Simulation summary

SnGe<sub>3</sub>Si<sub>2</sub>N<sub>8</sub> (R3m, #160), V<sub>Ge</sub><sup>×</sup> defect, 28-atom simulation cell | PBEsol | mean outward shift of the defect site's first shell of neighbours 0.143 Å | largest shift of a host atom 0.279 Å
Hf<sub>3</sub>TiC<sub>4</sub> (R-3m, #166), V<sub>Hf</sub><sup>×</sup> defect (site 1 of 2), 32-atom simulation cell | LDA | mean outward shift of the defect site's first shell of neighbours 0.074 Å | largest shift of a host atom 0.080 Å
VW<sub>2</sub>N<sub>3</sub> (R32, #155), v<sub>V</sub><sup>×</sup> defect, 24-atom simulation cell | LDA | mean outward shift of the defect site's first shell of neighbours 0.071 Å | largest shift of a host atom 0.079 Å
Ga<sub>2</sub>SbAs (Pmm2, #25), V<sub>Sb</sub><sup>×</sup> defect (site 2 of 2), 24-atom simulation cell | PBE | mean outward shift of the defect site's first shell of neighbours -0.210 Å | largest shift of a host atom 0.716 Å
HfSTe (P3m1, #156), Te<sub>S</sub><sup>×</sup> defect, 27-atom simulation cell | PBE+D3(BJ) | mean outward shift of the defect site's first shell of neighbours 0.068 Å | largest shift of a host atom 0.073 Å
ScAl2N3 (P-3m1), neutral Al-on-Sc antisite, 36-atom cell | PBE | mean outward shift of the defect site's first shell of neighbours -0.063 Å | largest shift of a host atom 0.148 Å
AlGa<sub>3</sub>N<sub>4</sub> (P3m1, #156), V<sub>Al</sub><sup>×</sup> defect, 32-atom simulation cell | r²SCAN | mean outward shift of the defect site's first shell of neighbours 0.236 Å | largest shift of a host atom 0.259 Å
SnSiC<sub>2</sub> (P-4m2, #115), V<sub>Sn</sub><sup>×</sup> defect, 32-atom simulation cell | r²SCAN | mean outward shift of the defect site's first shell of neighbours 0.028 Å | largest shift of a host atom 0.203 Å
SrIrP (P2<sub>1</sub>3, #198), V<sub>Ir</sub><sup>×</sup> defect, 24-atom simulation cell | PBEsol | mean outward shift of the defect site's first shell of neighbours 0.054 Å | largest shift of a host atom 0.091 Å
In<sub>2</sub>Ga<sub>3</sub>AlN<sub>6</sub> (P3m1, #156), Al<sub>In</sub><sup>×</sup> defect (site 2 of 2), 36-atom simulation cell | r²SCAN | mean outward shift of the defect site's first shell of neighbours -0.210 Å | largest shift of a host atom 0.241 Å
SrHfSb<sub>2</sub> (R-3m, #166), V<sub>Sb</sub><sup>×</sup> defect, 28-atom simulation cell | r²SCAN | mean outward shift of the defect site's first shell of neighbours 0.123 Å | largest shift of a host atom 0.242 Å
GeSi<sub>7</sub> (P-43m, #215), V<sub>Si</sub><sup>×</sup> defect (next to 1 Ge and 3 Si), 32-atom simulation cell | PBE | mean outward shift of the defect site's first shell of neighbours -0.116 Å | largest shift of a host atom 0.293 Å
Nb<sub>3</sub>VSe<sub>8</sub> (P3m1, #156), v<sub>Nb</sub><sup>×</sup> defect (site 3 of 3), 36-atom simulation cell | PBE+D3(BJ) | mean outward shift of the defect site's first shell of neighbours -0.071 Å | largest shift of a host atom 0.102 Å
LiBiCl<sub>2</sub>Br<sub>2</sub> (Cmmm, #65), V<sub>Li</sub><sup>×</sup> defect, 24-atom simulation cell | PBE+D3(BJ) | mean outward shift of the defect site's first shell of neighbours 0.095 Å | largest shift of a host atom 0.165 Å
alpha-LiBO<sub>2</sub>, V<sub>B</sub><sup>×</sup> defect, 32-atom simulation cell | PBEsol | mean outward shift of the defect site's first shell of neighbours -0.257 Å | largest shift of a host atom 0.926 Å
Ga<sub>2</sub>Al<sub>2</sub>AsSb<sub>3</sub> (R3m, #160), V<sub>Sb</sub><sup>×</sup> defect (site 3 of 3), 32-atom simulation cell | PBEsol | mean outward shift of the defect site's first shell of neighbours -0.236 Å | largest shift of a host atom 0.738 Å
Ge<sub>5</sub>Si (R3, #146), V<sub>Ge</sub><sup>×</sup> defect (site 5 of 6), 24-atom simulation cell | PBE | mean outward shift of the defect site's first shell of neighbours -0.328 Å | largest shift of a host atom 0.583 Å
GeSi<sub>3</sub>C<sub>3</sub>Sn (P3m1, #156), V<sub>Si</sub><sup>×</sup> defect (site 3 of 3), 32-atom simulation cell | PBEsol | mean outward shift of the defect site's first shell of neighbours 0.240 Å | largest shift of a host atom 0.254 Å
TaNb2CN2 (Immm), neutral C vacancy, 30-atom cell | PBEsol | mean outward shift of the defect site's first shell of neighbours -0.063 Å | largest shift of a host atom 0.074 Å
SbAlSe<sub>3</sub> (P3m1, #156), V<sub>Se</sub><sup>×</sup> defect (next to 3 Sb), 35-atom simulation cell | PBE+D3(BJ) | mean outward shift of the defect site's first shell of neighbours -0.164 Å | largest shift of a host atom 0.190 Å
ScAlN<sub>2</sub> (P3m1, #156), Sc<sub>Al</sub><sup>×</sup> defect, 36-atom simulation cell | PBEsol | mean outward shift of the defect site's first shell of neighbours 0.132 Å | largest shift of a host atom 0.177 Å
Bi2Sb2STe5 (P-1), neutral S-on-Sb antisite, 30-atom cell | PBE+D3(BJ) | mean outward shift of the defect site's first shell of neighbours 0.129 Å | largest shift of a host atom 0.478 Å
TiHfCN (R3m, #160), Hf<sub>Ti</sub><sup>×</sup> defect, 28-atom simulation cell | r²SCAN | mean outward shift of the defect site's first shell of neighbours 0.033 Å | largest shift of a host atom 0.037 Å
HfZrO<sub>4</sub> (Pc, #7), V<sub>Hf</sub><sup>×</sup> defect, 24-atom simulation cell | r²SCAN | mean outward shift of the defect site's first shell of neighbours 0.211 Å | largest shift of a host atom 0.908 Å